First-principles data

According to r2SCAN, hexagonal Al$_2$C (P6$_3$/mmc, #194) has a formation energy of -0.07 eV/atom. At the r2SCAN+rVV10 level, Ag2HgSnTe4 (I-42m) shows a formation energy of -0.14 eV/atom. At the r2SCAN level, hexagonal WB$_4$ (P6$_3$/mmc, #194) shows a formation energy of -0.24 eV/atom. According to optB86b-vdW, orthorhombic TeI$_3$Cl (Pmn2$_1$, #31) has a formation energy of -0.23 eV/atom.